Q: What does HSE06 ΔSCF give for a Hf atom (bonded to 5 O at 1.98 to 2.29 Å; 2.1 Å from the defect's centre; 1.2 Å into the amorphous HfO2 from the SiO2/HfO2 interface nearest the channel's upper face) at an O vacancy (charge 0; 2.7 Å into the amorphous HfO2 from the SiO2/HfO2 interface nearest the channel's upper face) in a stack of HfO2/SiO2 gate stack on Si(001) (remark: atoms' shifts narrowly missed their lab check; one small model of the interface; without the defect, a final state kept from drawing electrons into an empty level; a final state kept from drawing electrons into an empty level; the frozen core made Hf's shifts 21% too large in test molecules)?
A: The XPS binding-energy shift of Hf 4f from the same atom's defect-free value is -0.70 eV.

Q: What does PBEsol ΔSCF on HSE06 geometries give for a Hf atom (bonded to 6 O at 2.00 to 2.14 Å; 2.3 Å from the defect's centre; 4.2 Å into the monoclinic HfO2 from the interface) at an O vacancy (charge +2; 2.5 Å into the monoclinic HfO2 from the interface) in a stack of monoclinic-phase (001) HfO2 on top of a-SiO2 (remark: atoms' shifts narrowly missed their lab check; one small model of the interface; the frozen core made Hf's shifts 21% too large in test molecules)?
A: The Hf 4f core-level shift relative to the mean binding energy inside the defect-free monoclinic HfO2 is 0.24 eV, the initial-state Hf 4f binding-energy shift with respect to the mean peak position inside the monoclinic HfO2 without the defect is 0.17 eV and the final-state (screening) contribution to the Hf 4f binding-energy shift with respect to the mean peak position inside the monoclinic HfO2 without the defect is 0.07 eV.

Task: estimate the HSE06 ΔSCF result for a Hf atom (bonded to 6 O at 1.95 to 2.29 Å; 2.4 Å from the defect's centre; 3.5 Å into the amorphous HfO2 from the interface) at an O vacancy (charge +2; 5.1 Å into the amorphous HfO2 from the interface) in a stack of amorphous HfO2 film on amorphous Al2O3 (remark: atoms' shifts narrowly missed their lab check; one small model of the interface; includes a wider rearrangement of the stack; the frozen core made Hf's shifts 21% too large in test molecules).
Answer: core-level shift (CLS) of Hf 4f from its mean binding energy inside the pristine (defect-free) amorphous HfO2 0.49 eV

Q: What does LAK ΔSCF on r²SCAN geometries give for a Hf atom (bonded to 5 O at 1.99 to 2.22 Å, 1 H at 2.31 Å and 1 Pt at 3.00 Å; bonded to the added H; 3.0 Å into the monoclinic HfO2(010) from the electrode's outer plane) at H on O's site (1.7 Å into the monoclinic HfO2(010) from the electrode's outer plane) in a stack of monoclinic HfO2(010) with platinum(111) top and bottom electrodes (remark: atoms' shifts narrowly missed their lab check; one small model of the interface; the shift's zero is unsure by a few tenths of an eV; the frozen core made Hf's shifts 21% too large in test molecules)?
A: The ΔBE(Hf 4f) vs. the defect-free m-HfO2(010) mean at 3–5.5 Å from the metal is -0.12 eV.

Q: What does HSE06 ΔSCF give for a Hf atom (bonded to 8 O at 1.99 to 2.40 Å; 3.2 Å from the defect's centre; 2.9 Å into the amorphous HfO2 from the interface) at an O vacancy with added N (charge +4; spin moment 1 μB; 0.3 Å into the amorphous HfO2 from the interface) in a stack of amorphous HfO2 film on amorphous InGa3Zn2O8 (remark: atoms' shifts narrowly missed their lab check; one small model of the interface; the mean of any spin-split line; includes a wider rearrangement of the stack; atoms move off their sites; the frozen core made Hf's shifts 21% too large in test molecules)?
A: The XPS binding-energy shift of Hf 4f from the same atom's defect-free value is 0.34 eV.

Task: estimate the HSE06 ΔSCF on HSE06+D3(BJ) geometries result for a Hf atom (bonded to 1 H at 1.87 Å and 6 O at 2.03 to 2.51 Å; bonded to the added H; 2.7 Å into the amorphous HfO2 from the interface) at interstitial H (charge -1; 1.2 Å into the amorphous HfO2 from the interface) in a stack of amorphous HfO2 on single-layer WSe2 (remark: atoms' shifts narrowly missed their lab check; one small model of the interface; the frozen core made Hf's shifts 21% too large in test molecules).
Answer: core-level shift (CLS) of Hf 4f from its mean binding energy inside the pristine (defect-free) amorphous HfO2 -0.93 eV

Task: estimate the r²SCAN ΔSCF on HSE06 geometries result for a Hf atom (bonded to 6 O at 1.91 to 2.41 Å; 4.2 Å from the defect's centre; 4.1 Å into the amorphous HfO2 from the interface) at an O vacancy with added H (charge +3; 5.1 Å into the amorphous HfO2 from the interface) in a stack of amorphous HfO2 film on amorphous InGaZn4O7 (remark: atoms' shifts narrowly missed their lab check; one small model of the interface; includes a wider rearrangement of the stack; atoms move off their sites; the passivant doesn't stay bonded at the defect; the defect has rebonded away from its first site; the frozen core made Hf's shifts 21% too large in test molecules).
Answer: core-level shift (CLS) of Hf 4f from its mean binding energy inside the pristine (defect-free) amorphous HfO2 0.38 eV

Task: estimate the HSE06 ΔSCF on HSE06+D3(BJ) geometries result for a Hf atom (bonded to 6 O at 1.93 to 2.41 Å; 2.5 Å from the defect's centre; 6.1 Å into the amorphous HfO2 from the interface) at an O vacancy (charge +2; 4.2 Å into the amorphous HfO2 from the interface) in a stack of amorphous HfO2 on monolayer WS2 (remark: atoms' shifts narrowly missed their lab check; one small model of the interface; the frozen core made Hf's shifts 21% too large in test molecules).
Answer: XPS binding-energy shift of Hf 4f from the same atom's defect-free value 0.78 eV

Task: estimate the r²SCAN ΔSCF result for the Al_Ga–Hf_Ga pair in monoclinic gallium sesquioxide (charge +1, on the Ga site with 6 O at 1.94 to 2.07 Å, atom: Hf with 6 O at 2.01 to 2.16 Å, part of the defect) (remark: such values missed their lab check, which had only other elements; the frozen core may make Hf's shifts 10 to 20% too large).
Answer: Hf 4f core-level binding energy shift relative to substitutional Hf on the Ga site in charge state +1 0.03 eV, initial-state contribution to the Hf 4f core-level shift relative to substitutional Hf on the Ga site in charge state +1 0.02 eV and final-state contribution to the Hf 4f core-level shift relative to Hf on the Ga site in charge state +1 0.01 eV

Q: What does r²SCAN ΔSCF give for a Hf atom (bonded to 5 O at 1.99 to 2.41 Å and 1 Mo at 3.44 Å; 2.0 Å from the defect's centre; 2.6 Å into the monoclinic HfO2(010) from the electrode's outer plane) at an O vacancy (1.7 Å into the monoclinic HfO2(010) from the electrode's outer plane) in a stack of monoclinic HfO2(010) between Mo(110) electrodes with 5.6 more O per nm² (remark: atoms' shifts narrowly missed their lab check; one small model of the interface; a final state screened by an electron from the metal, up to 1 eV under the poorly screened one; the shift's zero is unsure by a few tenths of an eV; the frozen core made Hf's shifts 21% too large in test molecules)?
A: The ΔBE(Hf 4f) vs. the defect-free m-HfO2(010) mean at 3–5.5 Å from the metal is -0.85 eV.

Q: What does r²SCAN ΔSCF give for a Hf atom (bonded to 3 O at 2.03 to 2.10 Å, 2 W at 3.12 to 3.29 Å and 1 Hf at 3.39 Å; 2.3 Å from the defect's centre; 2.1 Å into the orthorhombic Hf0.5Zr0.5O2 from the electrode's outer plane that the polarization points towards) at an O vacancy (4.1 Å into the orthorhombic Hf0.5Zr0.5O2 from the electrode's outer plane that the polarization points towards) in a stack of orthorhombic Hf0.5Zr0.5O2 between W(001) electrodes (remark: atoms' shifts narrowly missed their lab check; one small model of the interface; the frozen core made Hf's shifts 21% too large in test molecules)?
A: The XPS binding-energy shift of Hf 4f from the same atom's defect-free value is -0.39 eV.

Task: estimate the HSE06 ΔSCF on HSE06+D3(BJ) geometries result for a Hf atom (bonded to 6 O at 1.92 to 2.39 Å; 2.5 Å from the defect's centre; 6.1 Å into the amorphous HfO2 from the interface) at an O vacancy (charge +2; 4.2 Å into the amorphous HfO2 from the interface) in a stack of amorphous HfO2 on single-layer MoS2 (remark: atoms' shifts narrowly missed their lab check; one small model of the interface; the frozen core made Hf's shifts 21% too large in test molecules).
Answer: XPS binding-energy shift of Hf 4f from the same atom's defect-free value 0.78 eV

Task: estimate the PBEsol ΔSCF on HSE06 geometries result for a Hf atom (bonded to 6 O at 2.03 to 2.22 Å; bonded to the added O; 0.6 Å into the amorphous HfO2 from the interface) at interstitial O (charge -2; 1.1 Å into the amorphous InGaZnO4 from the interface) in a stack of amorphous HfO2 film on amorphous InGaZnO4 (remark: atoms' shifts narrowly missed their lab check; one small model of the interface; includes a wider rearrangement of the stack; atoms move off their sites; the frozen core made Hf's shifts 21% too large in test molecules).
Answer: core-level shift (CLS) of Hf 4f from its mean binding energy inside the pristine (defect-free) amorphous HfO2 -0.45 eV, initial-state term of the Hf 4f XPS chemical shift, measured from the mean peak position within the amorphous HfO2 layer of the model without the defect -0.48 eV and screening contribution to the Hf 4f binding-energy shift with respect to the average inside the a-HfO2 without the defect 0.03 eV

Task: estimate the HSE06 ΔSCF result for a Hf atom (bonded to 5 O at 2.00 to 2.13 Å and 1 F at 2.35 Å; bonded to the added F; 3.3 Å into the amorphous HfO2 from the interface) at an O vacancy with added F (charge +1; 2.3 Å into the amorphous HfO2 from the interface) in a stack of amorphous HfO2 film on amorphous In2O3 (remark: atoms' shifts narrowly missed their lab check; one small model of the interface; the frozen core made Hf's shifts 21% too large in test molecules).
Answer: core-level shift (CLS) of Hf 4f from its mean binding energy inside the pristine (defect-free) amorphous HfO2 0.01 eV

Q: What does HSE06 ΔSCF on r²SCAN geometries give for the Y_Hf–V_O pair in m-hafnium(IV) oxide (charge +1, on the O site with 3 Hf at 2.04 to 2.14 Å, atom: Hf with 6 O at 2.02 to 2.15 Å, 2.3 Å from the defect) (remark: such values missed their lab check, which had only other elements; the frozen core may make Hf's shifts 10 to 20% too large)?
A: The change in hafnium 4f binding energy from its perfect-crystal value is 0.45 eV.